Nb₂Cr₄Ge₃C₃ in C2/c
functional: r2SCAN
niobium 4d occupation number per atom: 4.1
centroid of the occupied Nb 4d PDOS (EF = 0): -3.75 eV
chromium 3d occupation number per atom: 5.1
centroid of the occupied Cr 3d PDOS (EF = 0): -2.74 eV
germanium 4s occupation number per atom: 1.4
centroid of the occupied Ge 4s PDOS (EF = 0): -9.23 eV

Ca₂RhAu in P4/mmm
functional: r2SCAN
cell volume per atom: 21.5 Å3/atom

KLiNp2Cl8 in P-1
functional: r2SCAN+rVV10
net magnetization: 0.67 μB per atom

Y3Pd2Sn4 in C2/m
functional: r2SCAN
C_abs/V of a small sphere in water (400–700 nm): 14 μm²/μm³
C_abs/V of a small sphere in water (700–1350 nm): 6.2 μm²/μm³